Computed values

According to r2SCAN, CaPtP [P213] has a mean Ca Bader volume of 13.8 Å³, a mean Pt Bader volume of 26.9 Å³ and a mean P Bader volume of 19.7 Å³.
According to r2SCAN, PtPdNiCr [#119] has a mean Cr Bader volume of 9.8 Å³, a mean Ni Bader volume of 11.2 Å³, a mean Pd Bader volume of 15.3 Å³ and a mean Pt Bader volume of 18.2 Å³.
At the r2SCAN level, Be2WTa2 [#127] shows a mean Ta Bader volume of 15.6 Å³, a mean W Bader volume of 21.1 Å³ and a mean Be Bader volume of 6.1 Å³.
According to r2SCAN+rVV10, TlAcMnSe3 [P21/m] has a mean Tl Bader volume of 31.6 Å³, a mean Mn Bader volume of 14.5 Å³, a mean Ac Bader volume of 26.2 Å³ and a mean Se Bader volume of 37.4 Å³.
According to r2SCAN+rVV10, PbRbBr2Cl [#140] has a mean Rb Bader volume of 32.4 Å³, a mean Pb Bader volume of 24.1 Å³, a mean Br Bader volume of 42.5 Å³ and a mean Cl Bader volume of 39.1 Å³.
According to r2SCAN, In2ScF6 [#2] has a mean Sc Bader volume of 8.0 Å³, a mean In Bader volume of 22.1 Å³ and a mean F Bader volume of 14.6 Å³.
At the r2SCAN level, Li5GeP3 [#14] shows a mean Li Bader volume of 3.8 Å³, a mean Ge Bader volume of 16.3 Å³ and a mean P Bader volume of 36.1 Å³.
At the r2SCAN level, Mo3Y2O12 [#32] shows a mean Y Bader volume of 12.7 Å³, a mean Mo Bader volume of 11.4 Å³ and a mean O Bader volume of 17.5 Å³.
At the r2SCAN level, GaCd2Mg6 [#189] shows a mean Mg Bader volume of 8.4 Å³, a mean Cd Bader volume of 46.4 Å³ and a mean Ga Bader volume of 44.7 Å³.
At the r2SCAN level, Au2AgSb [Pmc21] shows a mean Au Bader volume of 20.7 Å³, a mean Ag Bader volume of 17.3 Å³ and a mean Sb Bader volume of 21.3 Å³.
According to r2SCAN+U+rVV10, Ni5PdBr12 [C2/m] has a mean Ni Bader volume of 11.1 Å³, a mean Pd Bader volume of 16.2 Å³ and a mean Br Bader volume of 30.0 Å³.
At the r2SCAN level, PbUO2(SeO3)2 [Pmc21] shows a mean Pb Bader volume of 23.6 Å³, a mean U Bader volume of 14.5 Å³, a mean Se Bader volume of 17.2 Å³ and a mean O Bader volume of 16.2 Å³.
According to r2SCAN, Al9Rh3La2 [#15] has a mean La Bader volume of 21.3 Å³, a mean Rh Bader volume of 32.3 Å³ and a mean Al Bader volume of 11.8 Å³.
According to r2SCAN+rVV10, Bi3Se3S [#11] has a mean Bi Bader volume of 24.9 Å³, a mean Se Bader volume of 32.7 Å³ and a mean S Bader volume of 25.5 Å³.
At the r2SCAN+rVV10 level, PaY2Cs3S6 [#12] shows a mean Cs Bader volume of 35.0 Å³, a mean Y Bader volume of 15.1 Å³, a mean Pa Bader volume of 21.0 Å³ and a mean S Bader volume of 31.4 Å³.
At the r2SCAN level, NiZr5Sb9 [#85] shows a mean Zr Bader volume of 15.6 Å³, a mean Ni Bader volume of 15.7 Å³ and a mean Sb Bader volume of 28.1 Å³.
At the r2SCAN+rVV10 level, C10H8N4 [#2] shows a mean C Bader volume of 9.9 Å³, a mean H Bader volume of 6.2 Å³ and a mean N Bader volume of 14.8 Å³.
At the r2SCAN level, Al3Sm2Ge4 [#64] shows a mean Sm Bader volume of 18.9 Å³, a mean Al Bader volume of 9.8 Å³ and a mean Ge Bader volume of 27.5 Å³.
According to r2SCAN, Er2BaS4 [#62] has a mean Ba Bader volume of 25.7 Å³, a mean Er Bader volume of 15.0 Å³ and a mean S Bader volume of 30.2 Å³.
According to r2SCAN, Ba3ScSb2O9 [P-3m1] has a mean Ba Bader volume of 22.0 Å³, a mean Sc Bader volume of 8.3 Å³, a mean Sb Bader volume of 10.1 Å³ and a mean O Bader volume of 13.4 Å³.
According to r2SCAN, Mo2Sr2N5 [#25] has a mean Sr Bader volume of 17.0 Å³, a mean Mo Bader volume of 12.9 Å³ and a mean N Bader volume of 15.8 Å³.
According to r2SCAN+rVV10, HgSb2 [#63] has a mean Hg Bader volume of 27.8 Å³ and a mean Sb Bader volume of 28.9 Å³.
At the r2SCAN level, MnSr2N3 [#64] shows a mean Sr Bader volume of 17.4 Å³, a mean Mn Bader volume of 8.2 Å³ and a mean N Bader volume of 16.6 Å³.
According to r2SCAN, Sn2LiNa3O6 [#12] has a mean Na Bader volume of 7.8 Å³, a mean Li Bader volume of 3.2 Å³, a mean Sn Bader volume of 10.1 Å³ and a mean O Bader volume of 15.1 Å³.